Computed values

- Rh$_4$Co (space group I4/m): SevenNet-0 (machine-learned potential) Voigt–Reuss–Hill shear modulus 66.60 GPa, Young's modulus (Voigt–Reuss–Hill average) 183.4 GPa, elastic constant C$_{11}$ 315.6 GPa, elastic constant C$_{12}$ 201.7 GPa, elastic constant C$_{13}$ 227.1 GPa, elastic constant C$_{33}$ 291.2 GPa
- Co$_4$Al$_3$Ge (space group Pmmm): HSE06 DOS within ~0.4 eV of E$_F$ 0.279 states/eV per atom, spin polarisation in the vicinity of the Fermi level 5.11 %, highest spin magnetic moment among all atomic sites 0.904 μB
- Ir2Rh3NiPt (space group P-1): PET-OMat-S (machine-learned potential) isotropic aggregate V$_S$ 2.896 km/s, elastic Debye temperature θ$_D$ 398.6 K
- Pb$_6$Se$_5$ (010) surface (space group C2/m), 12.6 Å film: PBEsol surface energy 0.37 J/m^2